Simulation summary

AM05 predicts that Br substituting for O in α-Ga2O3 [R-3c] (1 in 24) (remark: doubtful: it includes the strain energy of another functional's geometry) has a substitution energy of 6.33 eV. PBEsol predicts that a neutral vacancy on the In sublattice (V_In) (site 1 of 4) in monoclinic BaMg4In8 [#12] (26-atom supercell, elemental reference states) has a defect formation energy of 0.91 eV. r2SCAN gives Ge incorporated on the Si sublattice (Ge_Si) in orthorhombic ScPdSi [#62] (site fraction 1/8) an average DOS within approximately ±0.4 eV of the Fermi level of 0.515 states/eV per atom. HSE06 gives tetragonal TaNbPd [#129] an average DOS within approximately ±0.2 eV of the Fermi level of 0.615 states/eV per atom.